Calculated properties

Task: estimate the TM result for Au at the Pd position in Hf₄IrPd (P4/mcc, #124) (1 in 4).
Answer: density of electronic states g(E) within roughly 0.4 eV on either side of the Fermi level 1.111 states/eV per atom

Q: What does r²SCAN give for BaY₂SeS₂ (C2/m, #12)?
A: The density of electronic states g(E) within roughly 0.4 eV on either side of the Fermi level is 0.382 states/eV per atom and the mixing enthalpy with respect to P3̄m1 BaY₂S₃ and P3̄m1 BaY₂Se₃ is 3.890 meV atom⁻¹.

Q: What does r²SCAN give for W at the Nb position (8-fold site) in TaNb₆Ru₇ (P1̄, #2) (1 in 12)?
A: The density of electronic states g(E) within roughly 0.4 eV on either side of the Fermi level is 0.547 states/eV per atom.

Q: What does GGA-PBEsol give for Re at the Nb position in A15 Nb₃Ir (1 in 24)?
A: The density of electronic states g(E) within roughly 0.4 eV on either side of the Fermi level is 0.797 states/eV per atom.

Task: estimate the GGA-PBEsol result for In substituting for Si in PuRu2Si2 (I4/mmm) (1 in 10).
Answer: density of electronic states g(E) within roughly 0.4 eV on either side of the Fermi level 1.750 states/eV per atom, spin polarization near the Fermi level 69.32 %, net magnetic moment of the simulation cell (spin only) 25.34 μB and maximum atom-resolved spin moment 4.778 μB

Q: What does r²SCAN+SOC give for a neutral Bi self-interstitial in Zr₈Bi (I4/mmm, #139) (27-atom cell)?
A: The density of electronic states g(E) within roughly 0.4 eV on either side of the Fermi level is 1.014 states/eV per atom.

Q: What does MS-B86bl give for Yb₄Rh₇Sb₆ (Im3̄m, #229)?
A: The density of electronic states g(E) within roughly 0.4 eV on either side of the Fermi level is 0.388 states/eV per atom.

Q: What does r²SCAN give for EuRh₃B (R3̄m, #166) (remark: doubtful: the run may have ended in a false, metastable or unconverged electronic or spin state)?
A: The density of electronic states g(E) within roughly 0.4 eV on either side of the Fermi level is 1.433 states/eV per atom, the spin polarization near the Fermi level is 66.08 % and the maximum atom-resolved spin moment is 6.557 μB.

Task: estimate the r²SCAN+rVV10 result for a neutral missing Ni atom (site 1 of 4) in Sc₃Ni₈In (P3m1, #156) (36-atom cell).
Answer: density of electronic states g(E) within roughly 0.4 eV on either side of the Fermi level 0.772 states/eV per atom

Q: What does OFR2 give for neutral N in an interstitial position in Ta₈Mo (I4/mmm, #139) (27-atom cell) (remark: doubtful)?
A: The density of electronic states g(E) within roughly 0.4 eV on either side of the Fermi level is 1.044 states/eV per atom.

Task: estimate the OFR2 result for a neutral missing N atom (site 4 of 5) in Hf₈CN₇ (P2/m, #10) (32-atom cell).
Answer: density of electronic states g(E) within roughly 0.4 eV on either side of the Fermi level 0.255 states/eV per atom

Task: estimate the DFT-LDA result for NaCl-type gallium(II) telluride.
Answer: density of electronic states g(E) within roughly 0.4 eV on either side of the Fermi level 0.394 states/eV per atom

Task: estimate the HSE result for a neutral missing Nb atom in Ta₂NbSb (P4₂/mmc, #131) (32-atom cell).
Answer: density of electronic states g(E) within roughly 0.4 eV on either side of the Fermi level 0.422 states/eV per atom

Q: What does r²SCAN+rVV10 give for VSiGe (P3₁12, #151)?
A: The density of electronic states g(E) within roughly 0.4 eV on either side of the Fermi level is 0.463 states/eV per atom.

Task: estimate the r²SCAN result for Li at the Al position in Cu2Sb-type manganese aluminum germanide (P4/nmm, #129) (1 in 8).
Answer: density of electronic states g(E) within roughly 0.4 eV on either side of the Fermi level 0.353 states/eV per atom, spin polarization near the Fermi level 9.60 %, net magnetic moment of the simulation cell (spin only) 17.62 μB and maximum atom-resolved spin moment 2.502 μB

Task: estimate the HISS result for Cu at the Co position (site 7 of 7) in IrRh₆Co₇ (P3m1, #156) (14.3% Cu).
Answer: density of electronic states g(E) within roughly 0.4 eV on either side of the Fermi level 0.347 states/eV per atom, spin polarization near the Fermi level -24.22 %, net magnetic moment of the simulation cell (spin only) 20.32 μB and maximum atom-resolved spin moment 2.466 μB

Task: estimate the HSE result for Sc2FePt (Fm-3m) (remark: doubtful: a missing or small moment may come from starting with too little spin, or none).
Answer: density of electronic states g(E) within roughly 0.4 eV on either side of the Fermi level 0.260 states/eV per atom

Task: estimate the r²SCAN result for Fe at the Rh position in Mg₃TiRh₄ (P4/mmm, #123) (1 in 16).
Answer: density of electronic states g(E) within roughly 0.4 eV on either side of the Fermi level 0.380 states/eV per atom, spin polarization near the Fermi level -13.50 %, net magnetic moment of the simulation cell (spin only) 2.733 μB and maximum atom-resolved spin moment 2.889 μB

Task: estimate the HSEsol result for ordered Zr₀.₂₅Ti₀.₇₅Zn₂ (P3m1, #156).
Answer: density of electronic states g(E) within roughly 0.4 eV on either side of the Fermi level 0.348 states/eV per atom, spin polarization near the Fermi level -9.64 % and maximum atom-resolved spin moment 1.523 μB

Q: What does HISS give for Pd at the Rh position in Y₃IrRhPtZn₃ (P3, #143) (1 in 6)?
A: The density of electronic states g(E) within roughly 0.4 eV on either side of the Fermi level is 0.444 states/eV per atom.

Q: What does DFT-LDA give for Pd at the Cu position in Cu₃AsS₄ (P4̄3m, #215) (16.7% Pd)?
A: The density of electronic states g(E) within roughly 0.4 eV on either side of the Fermi level is 0.435 states/eV per atom.

Task: estimate the r²SCAN+rVV10+SOC result for Pb substituting for Al in Rh5Al (Cmmm) (1 in 6).
Answer: density of electronic states g(E) within roughly 0.4 eV on either side of the Fermi level 1.089 states/eV per atom

Task: estimate the MS-B86bl result for LaGd₅PtMg₂ (Amm2, #38).
Answer: density of electronic states g(E) within roughly 0.4 eV on either side of the Fermi level 1.096 states/eV per atom, spin polarization near the Fermi level 0.01 % and maximum atom-resolved spin moment 7.244 μB

Q: What does optB86b-vdW give for a neutral missing Ir atom in MgIr₂O₆ (P4₂/mnm, #136) (36-atom cell)?
A: The density of electronic states g(E) within roughly 0.4 eV on either side of the Fermi level is 0.510 states/eV per atom.

Q: What does HSE give for HfV₂Ag₂ (Cmcm, #63)?
A: The density of electronic states g(E) within roughly 0.4 eV on either side of the Fermi level is 0.558 states/eV per atom.

Q: What does r²SCAN give for neutral antisite Fe on the Al sublattice in Ru₂FeAl (P4/mmm, #123) (32-atom cell)?
A: The density of electronic states g(E) within roughly 0.4 eV on either side of the Fermi level is 0.619 states/eV per atom, the spin polarization near the Fermi level is 27.42 %, the net magnetic moment of the simulation cell (spin only) is 30.05 μB and the maximum atom-resolved spin moment is 3.244 μB.

Q: What does r²SCAN give for Ca2Zn2In (P4/mbm)?
A: The density of electronic states g(E) within roughly 0.4 eV on either side of the Fermi level is 0.541 states/eV per atom.

Q: What does GGA-PBEsol give for a neutral missing Ca atom (site 2 of 3) in SrCa₆Mg₂ (P4/mmm, #123) (36-atom cell)?
A: The density of electronic states g(E) within roughly 0.4 eV on either side of the Fermi level is 1.150 states/eV per atom.

Q: What does r²SCAN+SOC give for La₅GeSe₄ (I4/m, #87)?
A: The density of electronic states g(E) within roughly 0.4 eV on either side of the Fermi level is 0.479 states/eV per atom.

Q: What does SOGGA11 give for Ta₂NbSi₃C₆ (P3m1, #156)?
A: The density of electronic states g(E) within roughly 0.4 eV on either side of the Fermi level is 0.219 states/eV per atom.

Q: What does r²SCAN+SOC give for barium hexafluororhodate(IV) (BaRhF₆) (R3̄m, #166) (remark: doubtful: the cell's symmetry or starting geometry may have kept it from a lower structure)?
A: The density of electronic states g(E) within roughly 0.4 eV on either side of the Fermi level is 0.467 states/eV per atom.

Task: estimate the GGA-PBEsol result for Zn at the Hf position in rock salt hafnium monocarbide (Fm3̄m, #225) (1 in 16).
Answer: density of electronic states g(E) within roughly 0.4 eV on either side of the Fermi level 0.233 states/eV per atom